{"compound": "Zr-site Al near the a-ZrO₂/a-Al₂O₃ interface", "system": "within a-ZrO₂, 2.7 Å beyond interface 1, first shell of 8 O", "method": "HSE06 hybrid DFT", "remark": "one site in one model; a metastable level; not converged with the cell's size; this method missed its lab check", "thermodynamic charge-state transition energy (0/-1) measured from the valence band top of amorphous ZrO₂ [eV]": 1.18, "(0/-1) charge transition level below the CBM of amorphous ZrO₂ [eV]": 3.88, "thermodynamic charge-state transition energy (0/-1) measured from the valence band top of amorphous Al₂O₃ [eV]": 1.22, "(0/-1) charge transition level below the CBM of amorphous Al₂O₃ [eV]": 4.22}